Simulation summary

With rev-vdW-DF2//r²SCAN+rVV10, we obtain for bis(ethylcyclopentadienyl)ruthenium adsorbed on a full inhibitor layer of butylsilane (bound by SiH3(nBu) → SiC4H11* + ½ H2; 5.6 per nm²) on clean (100) surface of TiN (1.78 nm² of surface per supercell) (remark: not checked against measurements) an energy change on adsorption of the intact molecule (negative if bound) of -0.42 eV.
Calculations on trimethylaluminium adsorbed on a full inhibitor layer of butanethiol (bound by BuSH → C4H9S* + ½ H2; 6.1 per nm²) on bare W(110) slab (1.48 nm² of surface per supercell) with rev-vdW-DF2//r²SCAN+rVV10 (remark: not checked against measurements) yield an energy change on adsorption of the intact molecule (negative if bound) of -0.28 eV.
With transition-state theory on ωB97M-V//r²SCAN+rVV10, we obtain for the reaction O-H* + GaMe3 → O-GaMe2* + CH4 (GaMe3 = trimethylgallium) at a full inhibitor layer of aniline (bound by aniline + OH* → C6H6N* + H2O; 4.2 per nm²), less one molecule per cell, on amorphous HfO<sub>2</sub> surface bearing 6.7 OH groups per nm² (supercell area 1.19 nm², p<sub>gas</sub> = 10 Pa) (remark: not checked against measurements; one patch of a glass that a learned potential made; with estimated vibrations) an Arrhenius E<sub>a</sub> of the reaction from the adsorbed state at 250 °C of 0.49 eV, a log10 of the rate constant from the adsorbed state in s⁻¹ at 250 °C of 3.9, a decadic logarithm of the reverse reaction rate constant, k in s⁻¹, at 250 °C of -8.5, an activation energy from the local Arrhenius slope for gaseous product desorption at 250 °C of 0.07 eV, a log10 of the desorption rate constant of the gaseous product in s⁻¹ at 250 °C of 11.9 and a log10 of the reactive sticking coefficient at 250 °C of -5.9.
Calculations on the reaction MoOF4 → MoF4* + O* at a full inhibitor layer of acetic acid (bound by AcOH → C2H3O* + O* + ½ H2; 3.9 per nm²) on bare Mo(110) slab (supercell area 1.54 nm², p<sub>gas</sub> = 10 Pa) with transition-state theory on r²SCAN+rVV10 (remark: not checked against measurements; no saddle was found; the product can fall back, so it assumes a further step that takes 1 s; the products lie above the transition state; with estimated vibrations) yield a log10(net TOF / s⁻¹) at 250 °C, without competing reactions of -1.6, a log10(net TOF / s⁻¹) at 400 °C, without competing reactions of -1.3 and a log10(net TOF / s⁻¹) at 550 °C, without competing reactions of -2.6.
Calculations on the reaction HfCp2Me2 → HfC11H13* + CH3* (HfCp2Me2 = bis(cyclopentadienyl)dimethylhafnium) at a full inhibitor layer of acetic acid (bound by AcOH → C2H3O2* + ½ H2; 6.7 per nm²), less one molecule per cell, on bare Cu(111) slab (1.48 nm² of surface per supercell) with optB88-vdW//r²SCAN+rVV10 (remark: not checked against measurements; an unconfirmed saddle; the inhibitors move aside, over an unknown barrier) yield an E<sub>TS</sub> − E(separated reactants) of 1.03 eV, a reaction barrier from the adsorbed state of 1.77 eV and a change in transition-state energy on inhibition, inhibited minus uninhibited, most favourable site on each surface of 1.07 eV.
Calculations on tetrakis(dimethylamido)hafnium adsorbed on a full inhibitor layer of butanethiol (bound by BuSH + OH* → C4H9S* + H2O; 5.8 per nm²) on hydroxylated (0001) surface of hexagonal La<sub>2</sub>O<sub>3</sub> with 10.0 OH groups per nm² (1.20 nm² of surface per supercell) with rev-vdW-DF2//r²SCAN+rVV10 (remark: not checked against measurements; the slab has a lower form; the surface has many forms, and lower ones may exist) yield an energy change on adsorption of the intact molecule (negative if bound) of -0.54 eV.
With r²SCAN+rVV10, we obtain for tricarbonyl(2,3-dimethylbutadiene)ruthenium adsorbed on amorphous Si<sub>2</sub>N<sub>2</sub>O functionalized with NH<sub>2</sub> at 1.7/nm², OH at 3.4/nm² and NH at 3.4/nm² (1.18 nm² of surface per supercell) (remark: one patch of a glass that a learned potential made; the slab has a lower form) a change in the cell's dipole moment on adsorption (positive if its positive end points outward) of 0.15 e Å, a ZPVE contribution to the adsorption energy of 0.03 eV and an entropy of adsorption in the harmonic approximation at 250 °C and 1 bar of -206 J/(mol K).
With transition-state theory on HSE06-D3(BJ)//r²SCAN+rVV10, we obtain for the reaction N-H* + MoOCl4 → N-MoOCl3* + HCl on NH<sub>2</sub>-covered SiO<sub>2</sub>(101) in the α-cristobalite phase with an areal density of 4.9 NH<sub>2</sub>/nm² (supercell area 1.63 nm², p<sub>gas</sub> = 10 Pa) (remark: r2SCAN+rVV10 missed its lab check on sticking probabilities; the adsorbed by-product has given its proton to another atom; the slab has a lower form; the surface is metastable, as it has a lower form) a log10(net TOF / s⁻¹) at 150 °C, without competing reactions of 3.7, a log10(net TOF / s⁻¹) at 250 °C, without competing reactions of 3.7, a log10(net TOF / s⁻¹) at 350 °C, without competing reactions of 3.1 and a log10(net TOF / s⁻¹) at 450 °C, without competing reactions of 2.5.
With transition-state theory on r²SCAN+rVV10, we obtain for the reaction HfCp(NMe2)3 → Hf(C5H5)(NMe2)2* + NMe2* (HfCp(NMe2)3 = (cyclopentadienyl)tris(dimethylamido)hafnium) at a full inhibitor layer of octylphosphonic acid (bound by OctPO3H2 → PC8H18O3* + ½ H2; 5.7 per nm²), less one molecule per cell, on bare Ru(0001) slab (supercell area 1.57 nm², p<sub>gas</sub> = 10 Pa) (remark: not checked against measurements; a surface atom is drawn up, over an unknown barrier; from a constrained structure, not a true saddle; the reference layer relaxed to a lower form; with estimated vibrations) a log10 A (s⁻¹), reaction from the adsorbed state, 250 °C of 8.4 and a log10 of the rate constant from the adsorbed state in s⁻¹ at 250 °C of -69.1.
With transition-state theory on rev-vdW-DF2//r²SCAN+rVV10 (no better than guessing on published processes), we obtain for the initial uptake of (ethylcyclopentadienyl)(pyrrolyl)ruthenium with no inhibitor on clean TiN(100) vs. amorphous Si<sub>3</sub>N<sub>4</sub> (4.3 NH<sub>2</sub>/nm², 4.3 NH/nm²) (precursor pressure at the surface 10 Pa) (remark: this method missed its lab check on sticking probabilities; first steps on ideal surfaces, not a film's selectivity; one patch of a glass that a learned potential made; the slab has a lower form; this approach missed its lab check on selectivity; uptake on Si3N4 may be too high; uptake on TiN(100) may be too high) a log10 of the uptake rate ratio, TiN(100) versus Si<sub>3</sub>N<sub>4</sub>, 150 °C of 9.0, a log10 of the uptake rate ratio, TiN(100) versus Si<sub>3</sub>N<sub>4</sub>, 250 °C of 7.4 and a log10 of the uptake rate ratio, TiN(100) versus Si<sub>3</sub>N<sub>4</sub>, 350 °C of 6.3.
Calculations on the reaction O-H* + MoCl5 → O-MoCl4* + HCl at a full inhibitor layer of trimethoxy(phenyl)silane (bound by SiPh(OMe)3 + H* → SiC8H11O2* + CH4O; 1.8 per nm²), less one molecule per cell, on amorphous Al2O3 with 7.2 OH per nm² (1.11 nm² cell) with rev-vdW-DF2//r²SCAN+rVV10 (remark: not checked against measurements; one patch of a glass that a learned potential made; the slab has a lower form) yield an E<sub>TS</sub> − E(separated reactants) of -0.80 eV, a reaction barrier from the adsorbed state of 0.65 eV, a change in transition-state energy on inhibition, inhibited minus uninhibited, most favourable site on each surface of 0.21 eV, a reaction energy to the adsorbed products, relative to the separated reactants of -1.60 eV and a ΔE<sub>rxn</sub> (separated reactants → separated products) of -1.30 eV.
Calculations on the reaction Co(C5H5)* + H2 → CoH(C5H5)* + H* (with that H on an atom that held the fragment) on amorphous Si3N4 with 4.3 NH2 and 4.3 NH per nm², carrying the product of N-H* + CoCp2 → N-Co(C5H5)* + CpH (1.16 nm² of surface per supercell) with HSE06-D3(BJ)//r²SCAN+rVV10 (remark: not checked against measurements; a bond of the adsorbed molecule is much longer than in the gas; includes a rearrangement of the surface; its edge-sharing tetrahedra may be unusually reactive; one patch of a glass that a learned potential made; the precursor's own reaction is doubtful; the reference surface relaxed to a lower form; the slab has a lower form) yield a reaction barrier from the adsorbed state of 0.67 eV.